When Al(EtCp) adsorbed on Al-terminated NiAl(100) is calculated with detailed balance with unit sticking on r²SCAN+rVV10//rev-vdW-DF2 (remark: the same calculation in rev-vdW-DF2 missed its lab check on binding energies; an adsorbate's ring lies on the surface, and has nearly left its metal), the log10 k_des(200 °C) in s⁻¹ is -10.9, the log10 k_des(300 °C) in s⁻¹ is -5.6 and the log10 k_des(400 °C) in s⁻¹ is -1.9.